BiBO3 (P2/c, no. 13) by HSE => calculated energy gap 3.79 eV
Ca2Rh3P2 (C2/m, no. 12) by r²SCAN => absorption cross section per particle volume (C_abs/V) for a small sphere immersed in water, 400 to 700 nm 19 μm²/μm³, absorption cross section per particle volume (C_abs/V) for a small sphere immersed in water, 700 to 1350 nm 6.2 μm²/μm³
AgCrF4 (P21/c, no. 14) by r²SCAN+U => principal component of the electric field gradient at the silver site 10.9 ×10²¹ V/m², Ag-site field-gradient asymmetry parameter 0.59, principal component of the electric field gradient at the chromium site -5.07 ×10²¹ V/m², Cr-site field-gradient asymmetry parameter 0.10, absolute value of the nuclear quadrupole coupling constant of chromium 18.4 MHz, highest zero-field quadrupole resonance frequency of the Cr nuclei 9.20 MHz
Y2Ni3AgSi4 (P-4m2, no. 115) by r²SCAN => absorption cross section per particle volume (C_abs/V) for a small sphere immersed in water, 400 to 700 nm 18 μm²/μm³, absorption cross section per particle volume (C_abs/V) for a small sphere immersed in water, 700 to 1350 nm 7.5 μm²/μm³
C13H9Fe2NO6S (P-1) by r²SCAN+rVV10 => H–C nearest-neighbor distance 1.08 angstrom, C–O nearest-neighbor distance 1.15 angstrom, N–C nearest-neighbor distance 1.35 angstrom, Fe–C nearest-neighbor distance 1.74 angstrom, C–S nearest-neighbor distance 1.81 angstrom
LiLa4Mn3O12 (P-1, no. 2) by r²SCAN+U => magnetisation μ_0M 0.50 T, spin polarization of the density of states at the Fermi level 100 %
WMo2Te4S2 (P3m1, no. 156) by HSE => calculated smallest valence-to-conduction band separation at the same k-point 0.11 eV, calculated E_g^SOC 0.00 eV
YAcW2N6 (C2/c, no. 15) by HSE => calculated energy gap 3.32 eV
Fr2NaCeI6 (Fm-3m, no. 225) by r²SCAN+U => hull distance 0.0 meV per atom, ρ_calc 4.67 g/cm3
SrMg3Ag (P21/m) by r²SCAN => plasma energy ħω_p 4.44 eV, rms Fermi velocity ⟨v_F²⟩^(1/2) 6.14 ×10⁵ m/s, interconnect figure of merit ρλ 16.9 ×10⁻¹⁶ Ω m², ω_p,min 4.14 eV, largest principal plasma frequency 4.96 eV, resistivity × MFP along the best axis 14.2 ×10⁻¹⁶ Ω m²
AlB2-type CrB2 by r²SCAN => per-atom electron population of the occupied Cr(3d) states 5.0, occupied Cr 3d band center relative to the Fermi level -3.00 eV, per-atom electron population of the occupied B(2p) states 2.6, occupied B 2p band center relative to the Fermi level -6.06 eV
CuZn2Ta2O8 (C2/c, no. 15) by r²SCAN shifted to the HSE06 gap => refractive index at 589 nm for light polarized at 28° to a 2.03, refractive index along the b axis at 589 nm 2.03, n at 589 nm along the indicatrix axis 30° from the crystallographic c axis 2.10